Calculated properties

transition-state theory on RPBE with r2SCAN+rVV10's prefactor gives a single Fe adatom on Au(100) (remark: the same calculation in r2SCAN+rVV10 missed its lab check on barriers; the prefactor is assumed, and may be tenfold off) a rate per path of exchange with a surface atom (25 °C) of 5.6e+10 s⁻¹ and a rate per path of exchange with a surface atom (100 °C) of 1.4e+11 s⁻¹.
DFT-r2SCAN gives Si interstitial in a-Mo2C (relaxed from the largest voids, mean over sites) (remark: this method missed its lab check; a learned potential made the glass; other atoms move most in some hops; some hops don't start from their lowest state; single hops understate the barrier to diffusion) a barrier of the easiest single hop of 1.14 eV and a solution energy at the easiest hop's saddle (against bulk Si) of 1.64 eV.
DFT-r2SCAN gives a Pd interstitial in Ni3 Si1 [Pm-3m] (remark: not checked against measurements; it pushes an atom of Ni off its site) a solution energy (against bulk Pd) of 3.94 eV.
rev-vdW-DF2 gives H2O on the cymene-covered Ru(0001) surface (0.6 cymene nm⁻²) (1.59 nm² cell, cymene: p-cymene) (remark: this method missed its lab check on clean surfaces; the clean surface's cell may differ in width) a change in adsorption energy from the clean surface (positive if weaker) of 0.06 eV.